Simulation summary

clean Si(001)-2×1 at an in-plane strain of −3.0%, reaction Si2H6(g) → Si2H5* + H* (dissociative adsorption) at the two atoms of one dimer (bare Si and bare Si), 2.22 nm² cell; transition-state theory on rev-vdW-DF2//r2SCAN+rVV10 (remark: r2SCAN+rVV10 missed its lab check on barriers); log10 of the rate of crossing the barrier in s⁻¹ (from the gas at 1 Torr, per free site, 400 °C): 3.0; log10 of the rate of crossing the barrier in s⁻¹ (from the gas at 1 Torr, per free site, 600 °C): 2.5; log10 of the rate of crossing the barrier in s⁻¹ (from the gas at 1 Torr, per free site, 800 °C): 2.3; log10 of the rate of crossing the barrier in s⁻¹ (from the gas at 1 Torr, per free site, 1000 °C): 2.2; log10 of the rate constant of crossing the barrier in s⁻¹ (from the adsorbed state, 400 °C): 9.5; log10 of the rate constant of crossing the barrier in s⁻¹ (from the adsorbed state, 600 °C): 9.9
Si<sub>0.5</sub>Ge<sub>0.5</sub>(100)-(2×1) with one H per dimer atom, etch step (*Ge)2(*SiH)GeH + HCl(g) → (*Ge)2(*SiH)GeCl + H2(g) (HCl replacing H), 1.22 nm² cell; transition-state theory on ωB97M-V//r2SCAN+rVV10 with a CCSD(T) cluster correction (remark: r2SCAN+rVV10 missed its lab check on barriers; one random arrangement of the alloy); log10 of the rate of crossing the barrier in s⁻¹ (from the gas at 1 Torr, per free site, 25 °C): -17.3; log10 of the rate of crossing the barrier in s⁻¹ (from the gas at 1 Torr, per free site, 250 °C): -8.3; log10 of the rate of crossing the barrier in s⁻¹ (from the gas at 1 Torr, per free site, 600 °C): -3.4; log10 of the rate constant of crossing the barrier in s⁻¹ (from the adsorbed state, 25 °C): -11.3; log10 of the rate constant of crossing the barrier in s⁻¹ (from the adsorbed state, 250 °C): -1.1
OH-covered SiO<sub>2</sub> (101) surface (α-cristobalite model) with 4.9 (Si-O)3Si-OH groups per nm², etch step (*NH)3SiF + CH3F(g) → (*NH)2SiF2 + *NH(CH3) (CH3F breaking the Si-N back bond; NH in place of three of the site's O neighbours), 1.63 nm² cell; transition-state theory on RPBE//r2SCAN+rVV10 (remark: r2SCAN+rVV10 missed its lab check on barriers); log10 of the rate of crossing the barrier in s⁻¹ (from the gas at 1 Torr, per free site, 25 °C): -47.3; log10 of the rate of crossing the barrier in s⁻¹ (from the gas at 1 Torr, per free site, 250 °C): -26.4; log10 of the rate of crossing the barrier in s⁻¹ (from the gas at 1 Torr, per free site, 600 °C): -15.0
Ge(100)-2×1 with the dangling bond of every dimer atom saturated by one Br, etch step (*Ge)2(*GeBr)GeBr + Br2(g) → (*Ge)2GeBr2 + *GeBr2 (Br2 breaking the Ge-Ge dimer bond), 1.28 nm² cell; transition-state theory on HSE06-D3(BJ)//r2SCAN+rVV10 with a ωB97M-V cluster correction (remark: r2SCAN+rVV10 missed its lab check on barriers; a lower path may exist); log10 of the rate of crossing the barrier in s⁻¹ (from the gas at 1 Torr, per free site, 25 °C): -7.6; log10 of the rate of crossing the barrier in s⁻¹ (from the gas at 1 Torr, per free site, 250 °C): -3.5; log10 of the rate of crossing the barrier in s⁻¹ (from the gas at 1 Torr, per free site, 600 °C): -1.1; log10 of the rate constant of crossing the barrier in s⁻¹ (from the adsorbed state, 25 °C): -0.4; log10 of the rate constant of crossing the barrier in s⁻¹ (from the adsorbed state, 250 °C): 5.0
β-Si<sub>3</sub>N<sub>4</sub>(0001) with 6.0 surface NH<sub>2</sub> and 6.0 surface NH species per square nanometre, reaction N-H* + SiI4 → N-SiI3* + HI (first ligand exchange), 1.50 nm² cell; transition-state theory on HSE06-D3(BJ)//r2SCAN+rVV10 with a ωB97M-V cluster correction (remark: r2SCAN+rVV10 missed its lab check on barriers; a lower path may exist); log10 of the rate of crossing the barrier in s⁻¹ (from the gas at 1 Torr, per free site, 100 °C): -5.7; log10 of the rate of crossing the barrier in s⁻¹ (from the gas at 1 Torr, per free site, 200 °C): -4.7; log10 of the rate of crossing the barrier in s⁻¹ (from the gas at 1 Torr, per free site, 300 °C): -4.0; log10 of the rate of crossing the barrier in s⁻¹ (from the gas at 1 Torr, per free site, 400 °C): -3.5; log10 of the rate constant of crossing the barrier in s⁻¹ (from the adsorbed state, 100 °C): -1.2; log10 of the rate constant of crossing the barrier in s⁻¹ (from the adsorbed state, 200 °C): 1.5